amorphous InGaZnO4 (cooled at 3 K/ps), O atom (bonded to 2 In and 1 Zn at 1.89 to 2.06 Å) (the higher in coupling of 2 such), defect-free, quenched sample 3 by r2SCAN meta-GGA (remark: such values missed their lab check; a learned potential made the glass) -> C_Q(¹⁷O) 5.61 MHz, quadrupolar asymmetry parameter η_Q 0.52